Calculations on YZn(110) with a SrSn(010) overlayer with r2SCAN+rVV10 yield a separation work of 1.30 J m-2, a shortest interatomic distance across the interface of 3.08 Å and a contact potential difference of -1.72 eV.